Computed values

Al substituting for Si in a stack of amorphous SiO2 sandwiched between W(110) electrodes, with 1.8 nm⁻² of excess O, amorphous SiO2 region, 3.0 Å away from the last atomic plane of the electrode at interface 1, bonded to 4×O, 8.8×10¹³ cm⁻² | LAK (remark: one site in one model; includes another atom's leaving its site; includes a wider rearrangement of the stack; another form of the defect shifts it differently; only its sign was checked against measurements) | electron barrier shift (positive for an increase in effective work function): 0.38 eV
vacancy on an O site in a stack of amorphous HfO2 with TaN(001) electrodes on both sides, 2.1 Å from the outermost atomic plane of the electrode at interface 1, coordinated by 3 Hf and 1 Ta, 8.0×10¹³ cm⁻² | PBEsol (remark: one site in one model; only its sign was checked against measurements) | electron barrier shift (positive for an increase in effective work function): 0.06 eV
interstitial O atom in a symmetric W(110)/amorphous HfO2/W(110) structure, embedded 3.4 Å in the electrode at interface 1, 8.8×10¹³ cm⁻² | r2SCAN (remark: one site in one model; includes a wider rearrangement of the stack; only its sign was checked against measurements) | electron barrier shift (positive for an increase in effective work function): -0.05 eV
O in place of N in the a-Al2O3 stack between TiN(001) electrodes, at a depth of 4.2 Å into the electrode from interface 1, bonded to 6 Ti, 8.6×10¹³ cm⁻² | r2SCAN (remark: one site in one model; only its sign was checked against measurements) | electron barrier shift (positive for an increase in effective work function): 0.03 eV
interstitial O atom in a symmetric Pt(111)/amorphous HfO2/Pt(111) structure, embedded 2.9 Å in the electrode at interface 1, 9.9×10¹³ cm⁻² | PBEsol (remark: one site in one model; only its sign was checked against measurements) | electron barrier shift (positive for an increase in effective work function): 0.00 eV
C vacancy in a stack of monoclinic HfO2(001) between Ti3AlC(001) electrodes, at a depth of 2.0 Å into the electrode from interface 1, bonded to 6 Ti, 7.5×10¹³ cm⁻² | HSE06 (remark: one site in one model; run without spin; only its sign was checked against measurements) | electron barrier shift (positive for an increase in effective work function): 0.02 eV
O vacancy in Mo(110)/m-HfO2(010)/Mo(110), interface #1, 4.0 Å from the electrode's outermost atomic layer, in the monoclinic phase of HfO2, CN = 4 (Hf), 9.4×10¹³/cm² | HSE06 (remark: one site in one model; only its sign was checked against measurements) | electron barrier shift (positive for an increase in effective work function): 0.01 eV
an N vacancy in a stack of amorphous SiO2 between TaN(001) electrodes with 4.0 more O per nm², 4.4 Å inside the electrode from interface 1, at a site bonded to 6 Ta, 8.0×10¹³ per cm² | PBEsol (remark: one site in one model; only its sign was checked against measurements) | electron barrier shift (positive for an increase in effective work function): -0.14 eV
interstitial F in a metal/insulator/metal stack of amorphous Al2O3 between W(110) electrodes, with 6.2 more O per nm², at interface 1, 1.8 Å away from the last atomic plane of the electrode, 8.8×10¹³ cm⁻² | HSE06 (remark: one site in one model; only its sign was checked against measurements) | electron barrier shift (positive for an increase in effective work function): 0.23 eV
extra O atom at an interstitial site in an m-HfO2(010) stack between TiN(001) electrodes that already holds 7.5 more O per nm², interface 2, outermost electrode plane, sheet density 9.4×10¹³ cm⁻² | r2SCAN (remark: one site in one model; the defect moves or rebonds away from this site; includes a wider rearrangement of the stack; only its sign was checked against measurements) | electron barrier shift (positive for an increase in effective work function): -0.01 eV
interstitial O atom in a TiN(001)/amorphous SiO2/TiN(001) structure with 1.7 O/nm² added, at interface 2, 1.8 Å away from the last atomic plane of the electrode, 8.6×10¹³ cm⁻² | PBEsol (remark: one site in one model; only its sign was checked against measurements) | electron barrier shift (positive for an increase in effective work function): 0.12 eV
V_N in a stack of (010) m-ZrO2 between (001) TiN electrodes, at a depth of 4.2 Å into the electrode from interface 1, bonded to 6 Ti, 9.2×10¹³ cm⁻² | r2SCAN (remark: one site in one model; the oxide holds a little charge at the Fermi level; only its sign was checked against measurements) | electron barrier shift (positive for an increase in effective work function): -0.01 eV
Ti on Si's site in a stack of amorphous SiO2 between Ru(0001) electrodes with 1.1 more O per nm², 2.6 Å from the electrode's outer plane at interface 1, at a site bonded to 4 O, 10.5×10¹³ per cm² | r2SCAN (remark: one site in one model; another form of the defect shifts it differently; only its sign was checked against measurements) | electron barrier shift (positive for an increase in effective work function): 0.24 eV
TiN(111)/orthorhombic Hf0.5Zr0.5O2/TiN(111) heterostructure with one Ti atom replaced by Al, in the outermost electrode layer at interface 1, site coordinated by 3 N, 1 O and 1 Zr, areal density 6.3×10¹³ cm⁻² | PBEsol (remark: one site in one model; includes another atom's leaving its site; the oxide holds a little charge at the Fermi level; only its sign was checked against measurements) | electron barrier shift (positive for an increase in effective work function): 0.03 eV
vacancy on an O site in a stack of amorphous Al2O3 with TaN(001) electrodes on both sides, 2.1 Å from the outermost atomic plane of the electrode at interface 2, coordinated by 3 Al and 1 Ta, 8.0×10¹³ cm⁻² | HSE06 (remark: one site in one model; the defect moves or rebonds away from this site; another form of the defect shifts it differently; only its sign was checked against measurements) | electron barrier shift (positive for an increase in effective work function): 0.30 eV
substitutional N on the O site in the W(001)/orthorhombic Hf0.5Zr0.5O2/W(001) stack, 1.8 Å from the outermost atomic plane of the electrode at interface 2, coordinated by 1 W and 2 Zr, 7.5×10¹³ cm⁻² | LAK (remark: one site in one model; only its sign was checked against measurements) | electron barrier shift (positive for an increase in effective work function): -0.05 eV
interstitial H atom in a symmetric Pt(111)/amorphous SiO2/Pt(111) structure, at interface 1, 1.7 Å away from the last atomic plane of the electrode, 9.9×10¹³ cm⁻² | LAK (remark: one site in one model; run without spin; only its sign was checked against measurements) | electron barrier shift (positive for an increase in effective work function): -0.02 eV
interstitial F atom in a symmetric Ru(0001)/amorphous Al2O3/Ru(0001) structure, at interface 1, 2.2 Å away from the last atomic plane of the electrode, 10.5×10¹³ cm⁻² | HSE06 (remark: one site in one model; another form of the defect shifts it differently; run without spin; only its sign was checked against measurements) | electron barrier shift (positive for an increase in effective work function): 0.15 eV
Y on Al's site in a stack of amorphous Al2O3 between Mo(110) electrodes, 2.7 Å from the electrode's outer plane at interface 1, at a site bonded to 4 O, 8.9×10¹³ per cm² | LAK (remark: one site in one model; includes a wider rearrangement of the stack; another form of the defect shifts it differently; only its sign was checked against measurements) | electron barrier shift (positive for an increase in effective work function): 0.34 eV